Within PBEsol, YInGa₂O₆ (P-3m1) (-3% biaxial strain parallel to (0001)) is found to have a relative change in the (0001) interplanar spacing of 3.251 %. Ge3Sn3N8 (P-6) (+1.2% biaxial strain in the (0001) plane) was studied in PBE, where its relative change in the (0001) interplanar spacing equals -0.390 %. Within PBEsol, TiSiC₂ (P3m1) (-1% biaxial strain parallel to (0001)) is found to have a relative change in the (0001) interplanar spacing of 0.607 %. NiBNP (P-6m2) (-1.2% biaxial strain in the (0001) plane) was studied in rev-vdW-DF2, where its relative change in the (0001) interplanar spacing equals 1.165 %. Within PBE+D3(BJ), In2SeS (R3m) (-0.75% biaxial strain in the (0001) plane) is found to have a relative change in the (0001) interplanar spacing of 0.589 %. Within PBE+D3(BJ), GePtS2Se2 (P3m1) (-3% biaxial strain in the (0001) plane) is found to have a relative change in the (0001) interplanar spacing of 4.813 %. Within PBEsol, phenacite-type Ge₃N₄ (+1% biaxial strain parallel to (0001)) is found to have a relative change in the (0001) interplanar spacing of -0.467 %. GaAlN2 (P3m1) (+1.5% biaxial strain in the (0001) plane) was studied in PBEsol, where its relative change in the (0001) interplanar spacing equals -0.785 %. Within PBE, Ti2Mo2C3Si (P63/mmc) (-2.4% biaxial strain in the (0001) plane) is found to have a relative change in the (0001) interplanar spacing of 1.876 %. Within r²SCAN, ordered Mg₀.₁₂₅Zn₀.₈₇₅S₀.₇₅Se₀.₂₅ (P3m1) (-1.5% biaxial strain parallel to (0001)) is found to have a relative change in the (0001) interplanar spacing of 0.978 %. Within r²SCAN, Nb5N6 (P63/mcm) (+1.5% biaxial strain in the (0001) plane) is found to have a relative change in the (0001) interplanar spacing of -0.887 %. PbZnSiS₄ (R3m) (-1.5% biaxial strain parallel to (0001)) was studied in PBE+D3(BJ), where its relative change in the (0001) interplanar spacing equals 0.580 %. Co3NiSi4 (R3) (+3% biaxial strain in the (0001) plane) was studied in PBE, where its relative change in the (0001) interplanar spacing equals -2.031 %. Within PBEsol, BaReO3 (P63mc) (-2% biaxial strain in the (0001) plane) is found to have a relative change in the (0001) interplanar spacing of 0.161 %. Within PBE+D3(BJ), In4Se3S (R3m) (-2.4% biaxial strain in the (0001) plane) is found to have a relative change in the (0001) interplanar spacing of 2.054 %. Mo4S7Se (P3m1) (-1.5% biaxial strain in the (0001) plane) was studied in PBE+D3(BJ), where its relative change in the (0001) interplanar spacing equals 0.536 %. Within PBEsol, LaNi2Zn (P63/mmc) (+2.4% biaxial strain in the (0001) plane) is found to have a relative change in the (0001) interplanar spacing of -2.401 %. HfZrSnSe6 (P3m1) (+2% biaxial strain in the (0001) plane) was studied in PBE+D3(BJ), where its relative change in the (0001) interplanar spacing equals -1.083 %. Co₉Cu₅ (P3m1) (-0.8% biaxial strain parallel to (0001)) was studied in PBEsol, where its relative change in the (0001) interplanar spacing equals 0.512 %. Within r²SCAN, GaAlNAs (P3m1) (-1% biaxial strain parallel to (0001)) is found to have a relative change in the (0001) interplanar spacing of 0.481 %. Within PBEsol, Li₂BiNbO₆ (R3) (-0.5% biaxial strain parallel to (0001)) is found to have a relative change in the (0001) interplanar spacing of 0.341 %. CuSbPCl (P3m1) (-1.5% biaxial strain parallel to (0001)) was studied in PBE+D3(BJ) (remark: doubtful), where its relative change in the (0001) interplanar spacing equals 1.604 %. Sb₂Se₂Te (R-3m) (+3% biaxial strain parallel to (0001)) was studied in PBE+D3(BJ), where its relative change in the (0001) interplanar spacing equals -3.326 %. Within PBEsol, FeNiHf₂O₆ (R3) (+4.5% biaxial strain parallel to (0001)) is found to have a relative change in the (0001) interplanar spacing of -4.292 %. Hf₅C₂N₃ (R-3m) (+2.4% biaxial strain parallel to (0001)) was studied in PBE, where its relative change in the (0001) interplanar spacing equals -1.392 %. Within PBEsol, Ba₃FeN₃ (P6₃/m) (-3% biaxial strain parallel to (0001)) is found to have a relative change in the (0001) interplanar spacing of 2.111 %. Nb2S3Se (P3m1) (+1% biaxial strain in the (0001) plane) was studied in PBE+D3(BJ), where its relative change in the (0001) interplanar spacing equals -0.541 %. Within PBE, LaNdO₃ (P3m1) (+1% biaxial strain parallel to (0001)) is found to have a relative change in the (0001) interplanar spacing of -1.138 %. Within rev-vdW-DF2, MoSeTe (P-6m2) (-2.4% biaxial strain in the (0001) plane) is found to have a relative change in the (0001) interplanar spacing of 1.217 %. VSn₃S₇Se (P3m1) (+2% biaxial strain parallel to (0001)) was studied in rev-vdW-DF2, where its relative change in the (0001) interplanar spacing equals -1.909 %. Within PBE+D3(BJ), WSeTe (P-6m2) (+2% biaxial strain parallel to (0001)) is found to have a relative change in the (0001) interplanar spacing of -0.808 %. Within PBE, mu-Nb6Fe7 (R-3m) (-1% biaxial strain in the (0001) plane) is found to have a relative change in the (0001) interplanar spacing of 0.800 %.